Calculations on Sc-doped Σ9 (221)[11̄0] symmetric tilt grain boundary in bcc Mo (substituting for Mo 1.1 Å from the boundary plane, one solute atom per 0.89 nm²) with r²SCAN (remark: this method missed its lab check) yield a solute segregation energy, referenced to a substitutional site in bulk Mo (negative values favour segregation) of -0.35 eV.